DFT results

According to r2SCAN ΔSCF on r2SCAN+rVV10 geometries, a C atom (bonded to 3 H and Si; one of 6 alike) of intact adsorbed SiMe3(NHSiMe3) on bare Ru(0001) slab (coverage = 0.99/nm2) (remark: not checked against measurements; at best metastable, as a reacted form is lower; the hole is probably overscreened in this small cell; a charge-transfer final state, so the main line may lie higher) has a core-level C 1s binding-energy shift (relative to C bonded to 3 H and Si in gaseous SiMe3(NHSiMe3), after adding the adsorbate-free surface's work function) of 0.18 eV and a final-state (screening) part of the C 1s shift (relative to C bonded to 3 H and Si in gaseous SiMe3(NHSiMe3), after adding the adsorbate-free surface's work function) of -1.05 eV.

According to PBEsol ΔSCF on r2SCAN+rVV10 geometries, a C atom (in C2H7Si; bonded to 3 H and Si; one of 2 alike) of the adsorbed product of the step O-SiMe2(NMe2)* → O-SiHMe2* + MeN=CH2 (earlier: SiMe2(NMe2)2 binds at O-H and loses NMe2 as HNMe2) on α-cristobalite SiO2 (101) with silanol number αOH = 4.9 nm⁻² (single silanols) (coverage = 0.61/nm2) (remark: not checked against measurements; the product may have lower forms) has a C 1s binding energy shift relative to C bonded to 3 H and one Si in gas-phase SiMe2(NMe2)2 of 0.29 eV.

At the HSE06 ΔSCF on r2SCAN geometries level, the (C_Si + H_i) complex in Si (charge -1, atom: C with 1 H at 1.14 Å and 3 Si at 1.95 to 1.96 Å, part of the defect) (remark: such values missed their lab check; one k-point can split like atoms by about 0.3 eV) shows a ΔEB(C 1s) relative to C_Si (q = 0) of -1.20 eV.

According to PBEsol ΔSCF on r2SCAN+rVV10 geometries, a C atom (in C6H16HfN2; bonded to 3 H and C; one of 2 alike) of the adsorbed product of the step O-H* + O-Hf(NEtMe)3* → (O)2Hf(NEtMe)2* + HNEtMe (earlier: Hf(NEtMe)4 binds at O-H and loses NEtMe as HNEtMe) on (001)-oriented monoclinic HfO2 after surface hydroxylation (7.6 × 10¹⁴ OH/cm² in bridging sites) (coverage = 0.95/nm2) (remark: not checked against measurements; the product may have lower forms) has a C 1s CLS (ref.: C bonded to 3 H and 1 C in gaseous Hf(NMeEt)4) of -0.62 eV.